compound, symmetry, functional, result
calcium metaborate, I-4, HSE06, calculated minimum direct band gap 8.76 eV
VO(PO4), P4/n, r2SCAN+rVV10, calculated density 3.51 g/cc; energy relative to competing phases -90 meV per atom; energy of cohesion 5.72 eV per atom
intermetallic Li13Ga5, P-3m1, PBE, E_form -0.25 eV per atom
yttrium hafnium zirconium oxide Y2Hf2Zr3O13, P1, PBE, E_form -3.48 eV per atom